According to r²SCAN+U, barium cobalt tungsten oxide (Ba2CoWO6) in #225 has a D_calc of 7.59 g/cm^3 and an E_hull (compound itself excluded from the hull) of -44 meV atom⁻¹.
At the DFT (r2SCAN) level, LiRuIn2 in Fm-3m shows a D_calc of 8.30 g/cm^3, an E_hull (compound itself excluded from the hull) of 54 meV atom⁻¹, a cohesive energy of 3.38 eV atom⁻¹ and a D(E_F) of 0.49 per eV per atom.
At the DFT-PBEsol level, CaY2Te3 in Immm (wavelength: 633, thickness: 200) shows an a* of -2, a b* (yellowness/blueness) of -11, a chroma √(a*² + b*²) of 11, a solar absorptivity of a planar surface of 56 %, a visible light transmittance of a film 200 nm thick of 4 % and a width of the hyperbolic energy window of 0.00 eV.
At the DFT-PBEsol level, zirconium nitride (Zr3N2) in #71 shows a square-wire resistivity ρ (w = 8 nm, T = 300 K) of 20.7 uOhm cm.
According to r²SCAN+rVV10, rubidium copper telluride (RbCuTe) in #63 has a K_0 of 16 GPa.
At the hybrid DFT (HSE06) level, CuHgAlBr6 in C2 shows a theoretical VBM–CBM gap of 2.56 eV.
At the DFT-PBEsol level, potassium tungsten oxide (KWO3) in #221 shows a phonon-limited electrical resistivity at 300 K in the lowest-resistivity direction of 5.85 uOhm cm, an electrical resistivity anisotropy ratio (max/min) of 1.00 and a square-wire resistivity ρ (w = 8 nm, T = 300 K) of 14.4 uOhm cm.
At the DFT (r2SCAN) level, lithium nickel antimonide (LiNiSb) in #216 shows a line resistivity at 8 nm linewidth and 300 K (square cross-section, r2SCAN) of 18.2 uOhm cm.